Simulation summary

compound & case & method & remark & transition level above valence band of amorphous In2O3 (+2/+1) [eV] & transition level above valence band of amorphous In2O3 (+1/0) [eV] \\
\hline
V_O with 2 added F near the a-HfO$_2$/a-In$_2$O$_3$ interface & 0.6 Å into the a-In$_2$O$_3$ from interface 1 & TASK & one site in one model; a metastable level in HSE06; the glass itself may hold the carrier; the same calculation in HSE06 missed its lab check & 0.04 & 0.15 \\